Computed values

1. Ti2Cu2Al11Ga (P1), far pair: DFT (LDA) electronic DOS in a window of about ±0.4 eV centered on the Fermi energy 0.354 states/eV per atom
2. CoPt$_2$Al$_4$ (R-3m, #166): DFT-PBEsol bulk modulus B 171 GPa
3. HfTiMnRh (P4mm), (110) surface, 10.9 Å film: r2SCAN+rVV10 (remark: doubtful) electronic DOS in a window of about ±0.2 eV centered on the Fermi energy 0.513 states/eV per atom, spin polarization P close to the Fermi level -28.66 %, largest single-site spin moment (m$_{max}$) 3.541 μ_B
4. Ti$_3$Ta$_2$NbRu$_6$ (Fmm2, #42), Hf incorporated on the Ti sublattice (Hf$_{Ti}$) (site 3 of 3), on 1 of 6 sublattice sites: mBEEF (remark: doubtful: it includes the strain energy of another functional's geometry) substitution energy 0.11 eV
5. MgSc2ZrO (P4/mmm), neutral Zr vacancy, 40-atom cell, from the pure elements: DFT-HSE06 (remark: doubtful: it includes the strain energy of another functional's geometry) defect formation enthalpy ΔH$_f$ 1.18 eV
6. Cd3Hg2S3Se2 (C2), (100) surface, 4.7 Å film: DFT-PBEsol valence band maximum below the vacuum level 5.77 eV
7. Ba$_3$Ag$_8$ (Immm, #71): AM05 electronic DOS in a window of about ±0.4 eV centered on the Fermi energy 0.389 states/eV per atom
8. YInGa2Al2N6 (C2): LAK cell volume per atom 13.0 Å³/atom
9. Rb2VAs2 (Ibam), Bi substituting for V, 1 in 6: PBEsol+DMFT largest paramagnetic-state d-shell local moment at long times 1.602 μ_B, max. instantaneous d moment 2.268 μ_B
10. Li2RaSnSe4 (I-42m), (100) surface, 7.1 Å film: PET-MAD-S 1.6 (machine-learned potential) specific surface energy 0.38 J/m^2
11. BaPbHgO$_2$Br$_2$ (Cm, #8), neutral O vacancy defect (Vac$_{O}$) (4-fold site), 28-atom supercell, referenced to the pure elements: MACE-MPA-0 (machine-learned potential) defect formation enthalpy ΔH$_f$ 2.83 eV
12. KSnH(100) surface (Ama2, #40), 7.0 Å thick layer: DFT-PBEsol electron affinity 1.62 eV